First-principles data

Q: What does r2SCAN+U give for a Sr2MnZrO6(211) slab (Fm-3m, No. 225)?
A: The ΔE_ads of OH is -0.28 eV.